First-principles data

Calculations on an In atom (bonded to 6 O at 2.09 to 2.22 Å) in amorphous InGaZnO4 generated with a cooling rate of 3 K/ps (undefected host, quenched structure no. 8) with LAK on r2SCAN geometries (remark: such values missed their lab check, which had only other elements; a learned potential made the glass) yield a ¹¹⁵In quadrupolar coupling constant C_Q of -155 MHz.